Computed values

formula	symmetry	system	method	remark	result
tetragonal ordered Cd0.5Zn0.5Se	P-4m2	-	DFT (r2SCAN)	-	theoretical Kane energy of the transition across the least direct gap 7.25 eV
KBa3Bi4O12	Pmm2	-	r2SCAN+rVV10, from the Fermi surface	-	mean plasma frequency 3.71 eV
rhombohedral O6 V1 Y3	R-3	-	hybrid DFT (HSE06)	without scattering by spins	lattice thermal conductivity along a at 300 K by the Boltzmann equation in HSE06 8.88 W/(m K); lattice thermal conductivity along b at 300 K by the Boltzmann equation in HSE06 8.88 W/(m K); lattice thermal conductivity along c at 300 K by the Boltzmann equation in HSE06 8.06 W/(m K); mean lattice thermal conductivity with one isotope of each element at 300 K by the Boltzmann equation in HSE06 8.61 W/(m K); lattice thermal conductivity in its best direction at 300 K by the Boltzmann equation in HSE06 8.88 W/(m K)
tetragonal ordered ZnSe0.5S0.5	I-42d	-	hybrid DFT (HSE06)	-	energy of formation -0.9 eV per atom
orthorhombic Ca1 P1 Rh1	Pnma	-	r2SCAN+rVV10	-	net moment 0.0 μB per atom
rhombohedral ordered Hg0.5Zn0.5O	R-3m	-	hybrid DFT (HSE06)	-	net moment 0.0 μB per atom
monoclinic Al2 Br1 Ga1 Ge3 Na4 O12	Cc	(100) surface	DFT (r2SCAN)	may be polar	surface energy 1.2 J/m²
rhombohedral O2 Sc1 Sn1	R-3m	-	DFT (r2SCAN)	-	net moment 0.0 μB per atom
monoclinic As1 Cu3 S2 Se2	C2	(11-1) surface	DFT (r2SCAN)	-	surface energy 0.3 J/m²
Zn2OS	I-42d	-	HSE06 with spin-orbit coupling where it matters, at 300 K	-	density-of-states mass of the holes in HSE06 1.78 mₑ
MgZn4Se5	I-4	-	hybrid DFT (HSE06)	-	theoretical band gap 2.7 eV
monoclinic As1 Pt1	P21/c	-	HSE06 with spin-orbit coupling	-	band gap by HSE06 with spin-orbit coupling 0.00 eV; inversion energy by HSE06 (negative if inverted) 0.33 eV
La2Zn2O5	Pnma	-	DFT (r2SCAN)	-	density 6.49 g/cm³; energy above competing phases 52 meV/atom; cohesive energy 5.50 eV/atom
hexagonal Cu1 Sn1 Ti1	P63mc	-	r2SCAN+rVV10, for the best-conducting or the mean polarisation	above a zero of ε1 at 0.66 eV that is too damped to count	energy of the lowest plasmon for the best-conducting or the mean polarisation 15.36 eV
orthorhombic Ag1 Sb1 Te1	Pnma	-	hybrid DFT (HSE06)	-	theoretical band gap 0.2 eV
tetragonal Al1 Ge7 Zr4	I-4m2	-	DFT (r2SCAN)	-	volume 18 Å³ per atom